At the harmonic transition-state theory on rev-vdW-DF2 level, the reaction Nb(N(CH3)2)5* → Nb(CH3NCH2)(N(CH3)2)4* + H* on Si-terminated NbSi2(10-12) (remark: this method missed its lab check on barriers) shows a log10 kf(200 °C) in s⁻¹ of 11.5, a log10 kf(300 °C) in s⁻¹ of 11.9, a log10 kf(400 °C) in s⁻¹ of 12.1, a log10 of the backward rate constant in site⁻¹ s⁻¹ at 300 °C and unit coverages of 7.8 and a log10 γ at 300 °C, γ = reaction probability per gas-surface collision of 0.0. At the harmonic transition-state theory on RPBE//rev-vdW-DF2 level, the bond scission of adsorbed HCOO that gives CO2* and H* on cobalt (0001) shows a log10 kf(200 °C) in s⁻¹ of 3.2, a log10 kf(300 °C) in s⁻¹ of 4.9, a log10 kf(400 °C) in s⁻¹ of 6.1 and a log10 of the backward rate constant in site⁻¹ s⁻¹ at 300 °C and unit coverages of 0.1. At the harmonic transition-state theory on RPBE//rev-vdW-DF2 level, the reaction NH3* + Cl* → NH2* + HCl* on Si-terminated ZrSi2(021) (axes c < a < b) shows a common logarithm of the rate constant of the forward reaction in s⁻¹ per site, at 200 °C and unit coverages of -0.1, a common logarithm of the rate constant of the forward reaction in s⁻¹ per site, at 300 °C and unit coverages of 2.1, a common logarithm of the rate constant of the forward reaction in s⁻¹ per site, at 400 °C and unit coverages of 3.7 and a log10 of the backward rate constant in site⁻¹ s⁻¹ at 300 °C and unit coverages of 8.8. At the harmonic transition-state theory on RPBE//rev-vdW-DF2 level, the surface reaction CHNH_ads → CH_ads + NH_ads on TaSi2(10-12), Si termination shows a log10 kf(200 °C) in s⁻¹ of 7.9, a log10 kf(300 °C) in s⁻¹ of 8.8 and a log10 kf(400 °C) in s⁻¹ of 9.5. According to harmonic transition-state theory on r2SCAN+rVV10//rev-vdW-DF2, SiH2OCH(CH3)2(a) → CH3CH(CH3)O(a) + SiH2(a) on the Si-terminated (111) surface of TiSi2 with the C54 structure (remark: the same calculation in rev-vdW-DF2 missed its lab check on barriers) has a log10 kf(200 °C) in s⁻¹ of 9.2, a log10 kf(300 °C) in s⁻¹ of 9.9, a log10 kf(400 °C) in s⁻¹ of 10.4 and a log10 of the backward rate constant in site⁻¹ s⁻¹ at 300 °C and unit coverages of 10.3. According to harmonic transition-state theory on rev-vdW-DF2, the reaction SiCH3* + H* → CH4* + Si* on Si-terminated MnP-type RhSi(011) (axes b < a < c) (remark: this method missed its lab check on barriers) has a common logarithm of the rate constant of the forward reaction in s⁻¹ per site, at 200 °C and unit coverages of -5.4, a common logarithm of the rate constant of the forward reaction in s⁻¹ per site, at 300 °C and unit coverages of -2.2, a common logarithm of the rate constant of the forward reaction in s⁻¹ per site, at 400 °C and unit coverages of 0.0 and a log10 of the backward rate constant in site⁻¹ s⁻¹ at 300 °C and unit coverages of -3.1. According to harmonic transition-state theory on RPBE//rev-vdW-DF2, the reaction CO2* → CO* + O* on Rh(111) precovered with 9.9 O per nm² (1.01 nm² cell) (remark: the layer rearranges into a higher form than its reference, and a lower one may exist; the search may have missed a lower arrangement of the layer; the reactant is unbound in this method, so this means little) has a log10 kf(200 °C) in s⁻¹ of -19.4, a log10 kf(300 °C) in s⁻¹ of -14.1 and a log10 kf(400 °C) in s⁻¹ of -10.5. At the harmonic transition-state theory on RPBE//rev-vdW-DF2 level, the reaction cyclo[CCHCH(O)CHCH]* + O* → cyclo[CCCH(O)CHCH]* + OH* on Ru(10-11) (remark: the barrier may be too low, as DFT didn't follow the whole path) shows a common logarithm of the rate constant of the forward reaction in s⁻¹ per site, at 200 °C and unit coverages of -4.9, a common logarithm of the rate constant of the forward reaction in s⁻¹ per site, at 300 °C and unit coverages of -1.8, a common logarithm of the rate constant of the forward reaction in s⁻¹ per site, at 400 °C and unit coverages of 0.5 and a log10 of the backward rate constant in site⁻¹ s⁻¹ at 300 °C and unit coverages of 6.2. According to harmonic transition-state theory on r2SCAN+rVV10//rev-vdW-DF2, the reaction Mo(CH2CHCH2)Cp(CO)* → Mo(CH2CHCH2)(Cp)* + CO* on Mo(111) (remark: the same calculation in rev-vdW-DF2 missed its lab check on barriers) has a log10 kf(200 °C) in s⁻¹ of 12.8, a log10 kf(300 °C) in s⁻¹ of 12.8 and a log10 kf(400 °C) in s⁻¹ of 12.8. According to harmonic transition-state theory on optB88-vdW//rev-vdW-DF2, the reaction Ti(CH3NCH2)* → Ti* + CH3NCH2* on Si/Ti-terminated Ti5Si3(0001) (remark: the same calculation in rev-vdW-DF2 missed its lab check on barriers; its magnetic state may differ from rev-vdW-DF2's) has a log10 kf(200 °C) in s⁻¹ of 5.9, a log10 kf(300 °C) in s⁻¹ of 7.1 and a log10 kf(400 °C) in s⁻¹ of 8.0. At the harmonic transition-state theory on optB88-vdW//rev-vdW-DF2 level, the reaction Ir(EtCp)(cod)* → Ir(cyclo[CH2CH2CHCHCH2CHCHCH])(EtCp)* + H* on Al/Ir-terminated IrAl(110) (cod: 1,5-cyclooctadiene) (remark: the same calculation in rev-vdW-DF2 missed its lab check on barriers) shows a log10 kf(200 °C) in s⁻¹ of 7.4, a log10 kf(300 °C) in s⁻¹ of 8.4, a log10 kf(400 °C) in s⁻¹ of 9.1, a log10 of the backward rate constant in site⁻¹ s⁻¹ at 300 °C and unit coverages of -1.7 and a log10 γ at 300 °C, γ = reaction probability per gas-surface collision of -0.2. According to harmonic transition-state theory on optB88-vdW//rev-vdW-DF2, the reaction Mo((CH3)3CN)(N(CH3)2)* → Mo(N(CH3)2)* + (CH3)3CN* on Si-terminated Mo5Si3(110) (remark: the same calculation in rev-vdW-DF2 missed its lab check on barriers; a ligand is bound by another atom than usual; no saddle was found on the path) has a log10 kf(200 °C) in s⁻¹ of 11.3, a log10 kf(300 °C) in s⁻¹ of 12.1 and a log10 kf(400 °C) in s⁻¹ of 12.7. According to harmonic transition-state theory on RPBE//rev-vdW-DF2, the reaction SiClI3* → SiI3* + Cl* on Si-terminated CoSi2(111) (remark: the reactant is unbound in this method, so this means little) has a log10 kf(200 °C) in s⁻¹ of 2.7, a log10 kf(300 °C) in s⁻¹ of 4.6 and a log10 kf(400 °C) in s⁻¹ of 5.9. At the harmonic transition-state theory on optB88-vdW//rev-vdW-DF2 level, Ta(NH2)I2* dissociation into TaI2* + NH2* on the nitrogen-terminated (10-11) surface of ε-TaN (remark: the same calculation in rev-vdW-DF2 missed its lab check on barriers) shows a log10 kf(200 °C) in s⁻¹ of 5.3, a log10 kf(300 °C) in s⁻¹ of 6.6, a log10 kf(400 °C) in s⁻¹ of 7.6 and a log10 of the backward rate constant in site⁻¹ s⁻¹ at 300 °C and unit coverages of 4.0. At the harmonic transition-state theory on RPBE//rev-vdW-DF2 level, scission of surface-bound CH2C(CH)O into surface-bound CHCO and CH2 on Cu(111) shows a log10 kf(200 °C) in s⁻¹ of 7.1, a log10 kf(300 °C) in s⁻¹ of 8.4, a log10 kf(400 °C) in s⁻¹ of 9.3 and a log10 of the backward rate constant in site⁻¹ s⁻¹ at 300 °C and unit coverages of 6.8. At the harmonic transition-state theory on optB88-vdW//rev-vdW-DF2 level, dissociation of adsorbed CH3CCHC(CH2)O into CH3CCHCCH2* and O* on Al-terminated θ-CuAl2(001) (remark: the same calculation in rev-vdW-DF2 missed its lab check on barriers) shows a log10 kf(200 °C) in s⁻¹ of 5.4, a log10 kf(300 °C) in s⁻¹ of 6.9, a log10 kf(400 °C) in s⁻¹ of 8.0 and a log10 of the backward rate constant in site⁻¹ s⁻¹ at 300 °C and unit coverages of -6.4. According to harmonic transition-state theory on rev-vdW-DF2, *SiF4 → *SiF3 + *F on the Ni/Si-terminated NiSi(111) facet (remark: this method missed its lab check on barriers) has a log10 kf(200 °C) in s⁻¹ of 4.3, a log10 kf(300 °C) in s⁻¹ of 5.6, a log10 kf(400 °C) in s⁻¹ of 6.5, a log10 of the backward rate constant in site⁻¹ s⁻¹ at 300 °C and unit coverages of -3.2 and a log10 γ at 300 °C, γ = reaction probability per gas-surface collision of -7.6. According to harmonic transition-state theory on RPBE//rev-vdW-DF2, the elementary step Ta(CH3)3Cl2(ads) + H(ads) → Ta(CH3)2Cl2(ads) + CH4(ads) on the Al-terminated (110) surface of Al3Ta (remark: an adsorbed state has a lower form, perhaps behind a barrier; a lower minimum lies just before the saddle) has a common logarithm of the rate constant of the forward reaction in s⁻¹ per site, at 200 °C and unit coverages of 1.7, a common logarithm of the rate constant of the forward reaction in s⁻¹ per site, at 300 °C and unit coverages of 3.2 and a common logarithm of the rate constant of the forward reaction in s⁻¹ per site, at 400 °C and unit coverages of 4.2. At the harmonic transition-state theory on rev-vdW-DF2 level, the reaction SiH2Br* → SiH2* + Br* on Si-terminated tetragonal MoSi2(112) (remark: this method missed its lab check on barriers) shows a log10 kf(200 °C) in s⁻¹ of 7.5, a log10 kf(300 °C) in s⁻¹ of 8.4, a log10 kf(400 °C) in s⁻¹ of 9.0 and a log10 of the backward rate constant in site⁻¹ s⁻¹ at 300 °C and unit coverages of 4.1. According to harmonic transition-state theory on optB88-vdW//rev-vdW-DF2, the reaction Pt(CH3)* + O* → Pt(CH2)* + OH* on Pt(111) (remark: the same calculation in rev-vdW-DF2 missed its lab check on barriers) has a common logarithm of the rate constant of the forward reaction in s⁻¹ per site, at 200 °C and unit coverages of -3.1, a common logarithm of the rate constant of the forward reaction in s⁻¹ per site, at 300 °C and unit coverages of -0.5, a common logarithm of the rate constant of the forward reaction in s⁻¹ per site, at 400 °C and unit coverages of 1.4 and a log10 of the backward rate constant in site⁻¹ s⁻¹ at 300 °C and unit coverages of 1.2. According to harmonic transition-state theory on RPBE//rev-vdW-DF2, scission of surface-bound CHCHCCHCHC into surface-bound CHCCHCHC and CH on Ni(111) (remark: the barrier may be too low, as DFT didn't follow the whole path) has a log10 kf(200 °C) in s⁻¹ of 6.2, a log10 kf(300 °C) in s⁻¹ of 7.5, a log10 kf(400 °C) in s⁻¹ of 8.4 and a log10 of the backward rate constant in site⁻¹ s⁻¹ at 300 °C and unit coverages of 3.7. According to harmonic transition-state theory on RPBE//rev-vdW-DF2, the reaction Al(CH3)3* + TiCl4* → Al(CH3)3Cl* + TiCl3* on Al-terminated Al3Ti(110) (remark: further bonds break past the saddle) has a common logarithm of the rate constant of the forward reaction in s⁻¹ per site, at 200 °C and unit coverages of -1.4, a common logarithm of the rate constant of the forward reaction in s⁻¹ per site, at 300 °C and unit coverages of 1.3, a common logarithm of the rate constant of the forward reaction in s⁻¹ per site, at 400 °C and unit coverages of 3.1 and a log10 of the backward rate constant in site⁻¹ s⁻¹ at 300 °C and unit coverages of 2.0. According to harmonic transition-state theory on r2SCAN+rVV10//rev-vdW-DF2, the H2O* + I* → HI* + OH* step on the (100) surface of CoSi with mixed Co/Si termination (remark: the same calculation in rev-vdW-DF2 missed its lab check on barriers; the slab's lower magnetic state isn't used) has a common logarithm of the rate constant of the forward reaction in s⁻¹ per site, at 200 °C and unit coverages of 5.7, a common logarithm of the rate constant of the forward reaction in s⁻¹ per site, at 300 °C and unit coverages of 6.9 and a common logarithm of the rate constant of the forward reaction in s⁻¹ per site, at 400 °C and unit coverages of 7.7. At the harmonic transition-state theory on r2SCAN+rVV10//rev-vdW-DF2 level, the reaction cyclo[CH(O)CHCHCHCHCH]* → cyclo[CCHCH(O)CHCHCH]* + H* on Ir(111) (remark: the same calculation in rev-vdW-DF2 missed its lab check on barriers) shows a log10 kf(200 °C) in s⁻¹ of 4.3, a log10 kf(300 °C) in s⁻¹ of 5.9, a log10 kf(400 °C) in s⁻¹ of 7.1 and a log10 of the backward rate constant in site⁻¹ s⁻¹ at 300 °C and unit coverages of 8.7.